GGA-PBEsol gives Fe₂PtPd (#123) a heat of formation of -0.1 eV per atom.
MACE-MPA-0 (machine-learned potential) gives Sr₂SnZrO₆ (#225) a heat of formation of -2.9 eV per atom.
r²SCAN gives Hf2ZrTiN4 (Pmm2) (remark: doubtful: it includes the strain energy of another functional's geometry) a heat of formation of -2.0 eV per atom.
PBE+U predicts that Mg7Gd13Co4 (R3m) has a heat of formation of -0.1 eV per atom.
LAK predicts that Y₂Ru₂GeSi (#31) (remark: doubtful: it includes the strain energy of another functional's geometry) has a heat of formation of -0.8 eV per atom.
LDA predicts that Al4Te3 (R-3m) (remark: doubtful: it includes the strain energy of another functional's geometry) has a heat of formation of -0.1 eV per atom.
PET-OMat-S (machine-learned potential) gives Ti₂IrCu (#11) a heat of formation of -0.4 eV per atom.
SevenNet-l3i5 (machine-learned potential) gives Fe₂InSb (#187) a heat of formation of 0.0 eV per atom.
PBE+U gives EuB₂ZrO₆ (#167) a heat of formation of -3.3 eV per atom.
PET-OMat-S (machine-learned potential) predicts that Cu3NbSe3S (R3m) has a heat of formation of -0.5 eV per atom.
GGA-PBEsol gives CrNO4 (Cmcm) a heat of formation of -1.0 eV per atom.
LDA gives BiRuO3 (R3c) (remark: doubtful: it includes the strain energy of another functional's geometry) a heat of formation of -1.3 eV per atom.
GGA-PBE gives In₂CuSn (#225) (remark: doubtful: it includes the strain energy of another functional's geometry) a heat of formation of 0.2 eV per atom.
GGA-PBEsol predicts that ZrNbWC₃ (#156) has a heat of formation of -0.5 eV per atom.
PET-OMat-S (machine-learned potential) gives BaNi₂GeIn (#107) a heat of formation of -0.3 eV per atom.
GGA-PBE predicts that Sr₂HfNbO₆ (#123) (remark: doubtful: it includes the strain energy of another functional's geometry) has a heat of formation of -3.1 eV per atom.